formula; space group; functional; result
ordered Hf0.75Zr0.25Fe; P4/mmm, no. 123; r2SCAN; "closest Hf–Fe contact distance 2.72 Å; closest Zr–Fe contact distance 2.74 Å"
ZrPtAuZn; F-43m, no. 216; r2SCAN; "real part of the dielectric function at 633 nm -1.6; imaginary permittivity ε″ at 633 nm 7.8"
NpGeI6; C2/m, no. 12; r2SCAN+rVV10 shifted to the HSE06 gap; "refractive index at 589 nm for light polarized along b 2.64; refractive index at 589 nm nearly normal to the bc plane 2.92; index of refraction at 589 nm for light polarized 4° from the c-axis 3.02"
KAs2Se4; P-1; r2SCAN+rVV10; "effective hole mass along a direction 8 degrees from the crystallographic b axis 0.49 m₀; hole effective mass along a direction 16° from [1−11] 1.4 m₀; hole effective mass along a direction 17° from [10−1] 2.8 m₀"
Ba2Sr2Ga3; C2/m, no. 12; r2SCAN; "imaginary part of the interband dielectric function at 0.5 eV 43; imaginary part of the interband dielectric function at 0.75 eV 39; imaginary part of the interband dielectric function at 1 eV 28; imaginary part of the interband dielectric function at 1.25 eV 20; imaginary part of the interband dielectric function at 1.5 eV 20; imaginary part of the interband dielectric function at 2 eV 12"
Hf2TiRh; P4/mmm; r2SCAN; absolute local spin moment on Ti including SOC 1.42 μ_B
BaLaAgS3; Pnma, no. 62; r2SCAN+rVV10; "electron density-of-states effective mass 1.7 m₀; N_c at 300 K 5.5e+19 cm^-3; gap to the next-higher conduction band 0.00 eV; hole effective mass 1.2 m₀; valence-band density-of-states effective mass 1.1 m₀; effective DOS N_v (T = 300 K) 2.9e+19 cm^-3"
Y2Pt3AuGa4; P-4m2, no. 115; r2SCAN; "hyperbolic window width 0.00 eV; ⟨ε_2^inter⟩ (800–2500 nm) 43"